Simulation summary

* Mg<sub>2</sub>PaRb<sub>3</sub>Se<sub>6</sub> (C2/m): HSE06 theoretical E<sub>gap</sub> 2.9 eV